formula & case & method & remark & E$_{seg}$ relative to a substitutional site in bulk Rh (negative if bound) [eV] \\
\hline
fcc Rh Σ9 (221)[1$\bar{1}$0] symmetrical tilt grain boundary with Mo impurity & Rh substitutional site, 3.6 Å off the boundary plane, 1 solute/0.87 nm² & r2SCAN & this method missed its lab check & -0.17 \\